## triclinic Hg1 Pb3 Se6 Sn2 (P-1), Sb-for-Pb substitution (Sb_Pb) (site 2 of 2), 1 out of 9
rev-vdW-DF2 results
electronic DOS in a window of about ±0.4 eV centered on the Fermi energy: 0.182 states/eV per atom

## monoclinic Al3 Ga3 Ti4 Zn2 (Cm)
DFT (PBEsol) results
electronic DOS in a window of about ±0.4 eV centered on the Fermi energy: 0.471 states/eV per atom
enthalpy of mixing ΔH_mix from the Cmmm end members Ti2ZnAl3 and Ti2ZnGa3: -4.905 meV per atom

## orthorhombic Ba1 Ga2 Ni2 (Cmcm), neutral B interstitial defect (B_i), calculated in a cell of 30 atoms
r2SCAN+SOC results
electronic DOS in a window of about ±0.4 eV centered on the Fermi energy: 0.568 states/eV per atom

## Mn6N (C2/m), neutral H interstitial, 28-atom cell
DFT (PBEsol) results
electronic DOS in a window of about ±0.4 eV centered on the Fermi energy: 1.105 states/eV per atom

## tetragonal Hf1 Se8 Si2 Zr1 (I-4)
WC results
electronic DOS in a window of about ±0.4 eV centered on the Fermi energy: 0.169 states/eV per atom

## tetragonal Al2 Au1 Ti1 (P4/mmm)
DFT (r2SCAN) results
electronic DOS in a window of about ±0.4 eV centered on the Fermi energy: 0.444 states/eV per atom

## rhombohedral La8 P3 Sb1 Te4 (R-3m), neutral Sb on the Te site (Sb_Te) (site 2 of 2), calculated in a cell of 32 atoms
mBEEF results
electronic DOS in a window of about ±0.4 eV centered on the Fermi energy: 0.426 states/eV per atom

## cubic Cu7 In1 (Fm-3m), Fe-for-Cu substitution (Fe_Cu) (next to 10 Cu and 2 In), 1 out of 28
DFT (r2SCAN) results
electronic DOS in a window of about ±0.4 eV centered on the Fermi energy: 0.298 states/eV per atom
spin polarization near the Fermi level: -13.52 %
maximum site-projected spin moment: 2.941 μ_B

## cubic Ba2 Co1 O6 Ta1 (Fm-3m), Sn-for-Ta substitution (Sn_Ta), 1 out of 4
DFT (r2SCAN) results
electronic DOS in a window of about ±0.4 eV centered on the Fermi energy: 0.220 states/eV per atom
spin polarization near the Fermi level: -48.28 %
total magnetization of the cell: 16.88 μ_B
maximum site-projected spin moment: 3.182 μ_B

## primitive-mixed CuAu CZTS, neutral missing Sn atom (v_Sn), calculated in a cell of 32 atoms
DFT (PBEsol) results
electronic DOS in a window of about ±0.4 eV centered on the Fermi energy: 0.525 states/eV per atom

## cubic Al1 Cr1 Fe1 W1 (F-43m), Ge-for-Al substitution (Ge_Al), 1 out of 8
BEEF-vdW results
electronic DOS in a window of about ±0.4 eV centered on the Fermi energy: 0.934 states/eV per atom
spin polarization near the Fermi level: -45.19 %
total magnetization of the cell: 6.727 μ_B
maximum site-projected spin moment: 0.732 μ_B

## BaRh6Ge4 (P-6m2), neutral Ge vacancy (10-fold site), 33-atom cell
hybrid DFT (HSE06) results
electronic DOS in a window of about ±0.4 eV centered on the Fermi energy: 0.388 states/eV per atom

## trigonal C4 Nb1 Ta4 Ti3 (P3m1)
SCAN+rVV10 results
electronic DOS in a window of about ±0.4 eV centered on the Fermi energy: 0.612 states/eV per atom

## tetragonal Al1 Ge2 Pt7 (I4/mmm), Sn-for-Ge substitution (Sn_Ge), 1 out of 6
r2SCAN+SOC results
electronic DOS in a window of about ±0.4 eV centered on the Fermi energy: 0.402 states/eV per atom

## tetragonal Cu15 In4 (P4/mmm)
OFR2 results
electronic DOS in a window of about ±0.4 eV centered on the Fermi energy: 0.315 states/eV per atom

## trigonal As2 Hf6 Pd1 (P31m), neutral missing As atom (v_As), calculated in a cell of 27 atoms
r2SCAN+rVV10 results
electronic DOS in a window of about ±0.4 eV centered on the Fermi energy: 0.708 states/eV per atom

## pyrite-type ruthenium dioxide, As-for-O substitution (As_O), 1 out of 16
r2SCAN+rVV10 results
electronic DOS in a window of about ±0.4 eV centered on the Fermi energy: 0.562 states/eV per atom

## tetragonal Co4 Ga3 Ge1 (P4/mmm), Ni-for-Co substitution (Ni_Co) (8-fold site), 1 out of 16
DFT (PBEsol) results
electronic DOS in a window of about ±0.4 eV centered on the Fermi energy: 0.583 states/eV per atom
total magnetization of the cell: 6.611 μ_B
maximum site-projected spin moment: 0.600 μ_B

## ZrFeCoIn (F-43m)
DFT (PBEsol) results
remark: doubtful: the average over energy may be far from the value at the Fermi level itself, and can even change the other way
electronic DOS in a window of about ±0.4 eV centered on the Fermi energy: 0.696 states/eV per atom

## tetragonal Ge7 Ir5 (I4mm), neutral Ir on the Ge site (Ir_Ge) (site 3 of 3), calculated in a cell of 36 atoms
DFT (r2SCAN) results
electronic DOS in a window of about ±0.4 eV centered on the Fermi energy: 0.361 states/eV per atom

## HfTiCu2Ge4 (P4mm), Zr substituting for Ti, 1 in 4
r2SCAN+SOC results
electronic DOS in a window of about ±0.4 eV centered on the Fermi energy: 0.385 states/eV per atom

## Ca2GaAl (Cmcm), In substituting for Al, 1 in 8
DFT (PBEsol) results
electronic DOS in a window of about ±0.4 eV centered on the Fermi energy: 0.629 states/eV per atom

## tetragonal Ge2 Sb1 Ti5 (I4/mcm), neutral Ti self-interstitial (Ti_i), calculated in a cell of 32 atoms
DFT (r2SCAN) results
electronic DOS in a window of about ±0.4 eV centered on the Fermi energy: 0.847 states/eV per atom

## tetragonal Ba2 In4 Sn1 Zn3 (P-4m2), neutral missing Zn atom (v_Zn) (5-fold site), calculated in a cell of 30 atoms
HISS results
electronic DOS in a window of about ±0.4 eV centered on the Fermi energy: 0.345 states/eV per atom

## hexagonal Cu2 Sc3 Zn3 (P-62m), neutral missing Zn atom (v_Zn), calculated in a cell of 24 atoms
hybrid DFT (HSE06) results
electronic DOS in a window of about ±0.4 eV centered on the Fermi energy: 0.581 states/eV per atom

## hexagonal C2 Nb4 Si1 Sn1 (P-6m2), neutral Nb on the Si site (Nb_Si), calculated in a cell of 32 atoms
r2SCAN+SOC results
electronic DOS in a window of about ±0.4 eV centered on the Fermi energy: 0.486 states/eV per atom

## ScAg5 (P4/mmm), Au substituting for Ag (next to 10 Ag), 1 in 20
r2SCAN+SOC results
electronic DOS in a window of about ±0.4 eV centered on the Fermi energy: 0.414 states/eV per atom

## 6R-tantalum diselenide
DFT (LDA) results
electronic DOS in a window of about ±0.4 eV centered on the Fermi energy: 0.567 states/eV per atom

## hexagonal Al1 C2 Ta3 (P6_3/mmc), Hf-for-Ta substitution (Hf_Ta) (3-fold site), with 4.17% hafnium
HSE03 results
electronic DOS in a window of about ±0.4 eV centered on the Fermi energy: 0.200 states/eV per atom

## Th3P4-type La3Te4
optPBE-vdW results
electronic DOS in a window of about ±0.4 eV centered on the Fermi energy: 0.931 states/eV per atom

## monoclinic Al5 As1 N4 (Cm), O-for-N substitution (O_N) (site 1 of 2), 1 out of 12
optB86b-vdW results
electronic DOS in a window of about ±0.4 eV centered on the Fermi energy: 0.065 states/eV per atom

## cubic Cr1 O6 Pb1 Re1 Sr1 (F-43m)
LDA+U results
remark: doubtful
electronic DOS in a window of about ±0.4 eV centered on the Fermi energy: 0.284 states/eV per atom
spin polarization near the Fermi level: -59.77 %
maximum site-projected spin moment: 2.638 μ_B